First-principles data

| Compound | Symmetry | Case | measured | Theory | Remark | Result |
|---|---|---|---|---|---|---|
| NiFe | P-6m2 | [1-100] axis strained uniaxially by -2.4% | - | EAM (force field) | - | energy relative to the unstrained cell 1.776 meV/atom; uniaxial stress, positive in tension -1.699 GPa |
| In3Ga4Sb2As5 | R3m | - | - | r2SCAN | - | formation energy -0.31 eV/atom |
| NbP | I41md | -1% biaxial strain parallel to (001) | unstrained NbP (NbP type, room-temperature phase, I41md): a = 3.325, c = 11.38 Å; unstrained NbP (tetragonal, I41md): density 6.5 g/cm³ (298 K) | PBEsol | - | lattice constant a 3.286 Å; lattice constant c 11.40 Å; density 6.686 g/cm³; mean distance to the nearest neighbour 2.510 Å; shortest distance from Nb to its first shell of neighbours 2.510 Å; longest distance from Nb to its first shell of neighbours 2.512 Å |
| Sr2TiRuO6 | P4/mmm | - | - | r2SCAN | doubtful | spin polarisation near the Fermi level -84.00 %; largest spin moment on one atom 1.433 μB |